Calculated properties

HSE06 predicts that monoclinic (P21/c) Hf0.5Zr0.5O2 with Ga on 6.25% of the cation sites, Sc on 6.25% of the cation sites and compensating vacancies on 3.12% of the O sites (stress-free, one quasi-random Hf14Zr14Ga2Sc2O62 cell) (remark: not checked against measurements) has a theoretical band-gap energy (counting any defect levels) of 5.32 eV.